Computed values

- Sc3InAlN5 (space group R3m, rhombohedral), +1.5% (10-10) biaxial strain: r²SCAN atomic volume 11 Å³/atom
- CuAl3In2Se8 (space group P-4, tetragonal): PET-OMat-S (machine-learned potential) heat of formation -0.7 eV/atom
- AgCuS (space group Ima2, orthorhombic): rev-vdW-DF2 onset energy of strong light absorption (abs. coeff. 10/μm) 1.653 eV, power reflection coefficient at 589 nm 38.06 %, real part of the complex refractive index at 589 nm 3.777, imaginary part of the refractive index at 589 nm 1.254, real part of the complex refractive index at 193 nm 1.823, imaginary part of the refractive index at 193 nm 1.724
- MnFe2Ni5 (space group Cmmm, orthorhombic): r²SCAN net magnetization 1.6 μ_B/atom
- Co3NiAl6 (space group Amm2, orthorhombic), at the lattice parameters of Ru3NiAl6: r²SCAN net magnetization 0.3 μ_B/atom
- Pb2Cd2SnSe5 (space group C2/m, monoclinic): r²SCAN calculated bandgap 0.4 eV
- CuNbSe3 (space group C2/m, monoclinic): r²SCAN volumetric mass density 5.566 g/cm^3, average nearest-neighbor distance 2.352 Å, lattice parameter a 12.46 Å, cell length b 11.07 Å, cell parameter along the c axis 6.914 Å, lattice parameter β (conventional cell) 100.1 °
- cubic CaSiO3 perovskite, at a pressure of 3 GPa: N12 calculated direct band gap 5.731 eV